ordered Hf₀.₅Zr₀.₅O₂ (space group #7), Sc–Sr complex (Sc_Hf–Sr_Hf), polar orthorhombic phase, Hf and Zr in alternate (001) planes, charge 0, spin 1/2, about C1 symmetry, nucleus: Zr with 7 O at 2.01 to 2.29 Å, 4.04 Å from the atom with the most spin by DD-PBE0 on HSE06 geometries (remark: a lower, rearranged state exists) => quadrupole coupling eQVzz/h of ⁹¹Zr 24.5 MHz, net spin on the atom (in its Voronoi cell) 0.009 electrons
m-ZrO₂, Ga–Nb complex (Ga_Zr–Nb_Zr), charge +1, spin 1/2, about C1 symmetry, nucleus: Zr with 7 O at 2.04 to 2.27 Å, 2.27 Å from the atom with the most spin by r2SCAN on HSE06 geometries (remark: a lower, rearranged state exists) => quadrupole coupling eQVzz/h of ⁹¹Zr -33.0 MHz, net spin on the atom (in its Voronoi cell) -0.014 electrons